First-principles data

compound	symmetry	theory	magnetocrystalline anisotropy K [MJ/m³]	magneto-crystalline anisotropy energy E_MCA [meV per magnetic atom]
tetragonal Nb₂MnCo₉	P4/mmm	r2SCAN with spin–orbit coupling	-0.60	-0.053